First-principles data

Q: What does r2SCAN on HSE06 geometries give for the Si(Hf)–Sc(Hf) center in ferroelectric orthorhombic HfO₂ (charge 0, spin 1/2, about C1 symmetry, nucleus: Hf with 7 O at 2.05 to 2.37 Å, 3.57 Å from the atom with the most spin) (remark: a lower, rearranged state exists; the electron may be partly the host's own; the isotropic part lacks core polarization)?
A: The A_iso(¹⁷⁷Hf) is -5.16 MHz and the ¹⁷⁷Hf dipolar HFC A_dip (A∥ = A_iso + 2A_dip) is 0.13 MHz.

Q: What does PBEsol on HSE06 geometries give for the Y(Zr)–Al(Hf) center in HfZrO₄ [Pc, monoclinic] (polar orthorhombic phase, Hf and Zr in alternate (001) planes, charge -1, spin 1/2, about C1 symmetry, nucleus: Hf with 7 O at 2.03 to 2.28 Å, 4.63 Å from the atom with the most spin) (remark: this charge is never the stable one; the isotropic part lacks core polarization)?
A: The A_iso(¹⁷⁷Hf) is 3.17 MHz and the ¹⁷⁷Hf dipolar HFC A_dip (A∥ = A_iso + 2A_dip) is 1.00 MHz.